Calculated properties

| Crystal | Space group | Case | Functional | Remark | Result |
|---|---|---|---|---|---|
| AgInW2O8 | P2/c | Sr on Ag's site, in the growth that favours it most | r²SCAN with HSE06 band edges | further charges may be stable | defect formation energy ΔHD,q (q = +1, EF = EV) -1.44 eV; defect formation energy ΔHD,q (q = 0, EF = EV) 1.36 eV |
| LiNbO3-type ZnTiO3 | - | O_i, in the growth environment that most promotes this defect | r²SCAN with HSE06 band edges | - | defect formation energy ΔHD,q (q = +2, EF = EV) 1.48 eV; defect formation energy ΔHD,q (q = +1, EF = EV) 2.10 eV; defect formation energy ΔHD,q (q = 0, EF = EV) 3.32 eV; defect formation energy ΔHD,q (q = -1, EF = EV) 5.96 eV; defect formation energy ΔHD,q (q = -2, EF = EV) 7.99 eV |
| K2NiF4-type Rb2CdCl4 | - | Va_Cl, Wyckoff site 4e at 0, 0, 0.16, growth conditions giving the lowest defect formation energy | r²SCAN+rVV10 with HSE06 band edges | - | defect formation energy ΔHD,q (q = +1, EF = EV) -2.42 eV; defect formation energy ΔHD,q (q = -1, EF = EV) 4.85 eV |
| alpha-AlF3 | R-3c | Be on Al's site, in the growth that favours it most | r²SCAN with HSE06 band edges | further charges may be stable | defect formation energy ΔHD,q (q = 0, EF = EV) 1.62 eV; defect formation energy ΔHD,q (q = -1, EF = EV) 5.35 eV |
| orthorhombic Pd(IO3)2 | Pbca | F_O, Wyckoff position 8c at (0.24, 0.72, 0.29), chemical potentials set by the host's decomposition phases | r²SCAN+rVV10 with HSE06 band edges | - | defect formation energy ΔHD,q (q = +1, EF = EV) -0.28 eV; defect formation energy ΔHD,q (q = 0, EF = EV) 1.00 eV; defect formation energy ΔHD,q (q = -1, EF = EV) 2.60 eV |
| tetragonal Hf2ZrPt4Sb4 | I-42m | Va_Pt, in the growth environment that most promotes this defect | r²SCAN with HSE06 band edges | - | defect formation energy ΔHD,q (q = 0, EF = EV) 1.20 eV; defect formation energy ΔHD,q (q = -1, EF = EV) 2.51 eV |
| orthorhombic Ca4MgSi2N6 | Fddd | Nd_Ca, at (0.12, 0.12, 0.29), Wyckoff 16g, synthesis conditions most conducive to this defect | r²SCAN with HSE06 band edges | further charges may be stable | defect formation energy ΔHD,q (q = +1, EF = EV) -1.71 eV; defect formation energy ΔHD,q (q = -1, EF = EV) 5.22 eV; defect formation energy ΔHD,q (q = -2, EF = EV) 8.91 eV; defect formation energy ΔHD,q (q = -3, EF = EV) 12.94 eV |
| cubic HgCd3S4 | P-43m | Va_Cd, in the growth environment that most promotes this defect | r²SCAN+rVV10 with HSE06 band edges | further charges may be stable | defect formation energy ΔHD,q (q = +4, EF = EV) 0.71 eV; defect formation energy ΔHD,q (q = +2, EF = EV) 1.05 eV; defect formation energy ΔHD,q (q = 0, EF = EV) 2.08 eV; defect formation energy ΔHD,q (q = -2, EF = EV) 3.83 eV |